{"compound": "Ge dangling bond (backed by three Si) with added F near the interface of SiO2 on relaxed Si0.75Ge0.25(001)", "system": "0.6 Å from interface 2 on the Si0.75Ge0.25 side", "method": "HISS", "remark": "one site in one model; the site was built around H, so may be tight; a lower structure may be missing; not checked against measurements", "binding energy of F relative to a free F atom (positive if bound), charge state 0 before and after binding [eV]": 4.84, "E_b vs. free F atom (E_F = E_V of Si0.75Ge0.25, positive when bound) [eV]": 4.84, "binding energy with respect to free atomic fluorine for a mid-gap Fermi level in Si0.75Ge0.25 (positive means favourable) [eV]": 4.83, "fluorine binding energy referenced to the isolated atom in the n-type limit (Fermi energy at the CBM of Si0.75Ge0.25, positive if favorable) [eV]": 4.20}
{"compound": "dangling bond on twofold Si-coordinated N with F added near the Si3N4/Si(001) interface", "system": "d_int = 1.4 Å (in a-Si3N4, from interface #2)", "method": "DFT-r2SCAN", "remark": "one site in one model; the site was built around H, so may be tight; a lower structure may be missing; not checked against measurements", "BE relative to gas-phase atomic F (E_F − E_V = 0 in Si, positive = favorable binding) [eV]": 2.06, "fluorine binding energy referenced to the free atom for a Fermi level in the middle of the silicon band gap (positive when bound) [eV]": 1.68, "binding energy E_b with respect to a free F atom (E_F at the Si CBM, E_b > 0 if bound) [eV]": 1.30}
{"compound": "nitrogen dangling bond with two Si neighbours and one Ga neighbour plus an added F atom, near the interface of Si3N4 grown on the polar faces of GaN", "system": "GaN(0001)/a-Si3N4, Ga face, interface 1, distance 1.1 Å into a-Si3N4", "method": "DFT-r2SCAN", "remark": "one site in one model; the site was built around H, so may be tight; a lower structure may be missing; a nearby site is lower; a lower state of another sort isn't counted; the defect moves or rebonds away from this site; not checked against measurements", "binding energy of F relative to a free F atom (positive if bound), charge state 0 before and after binding [eV]": 1.25}
{"compound": "defect complex of an oxygen vacancy and an added fluorine atom near the a-HfO2/a-SiO2 heterointerface", "system": "d_int = 0.8 Å (in a-SiO2, from interface #1)", "method": "DFT-HSE06", "remark": "one site in one model; not checked against measurements", "binding energy of F relative to a free F atom (positive if bound), charge state +1 before and after binding [eV]": 6.23, "energy gain on capture of a free F atom (positive if bound), Fermi level at the centre of the a-HfO2 gap [eV]": 4.91, "E_b(F) at E_F = E_C of a-HfO2 (vs. free F atom, E_b > 0 means bound) [eV]": 2.13}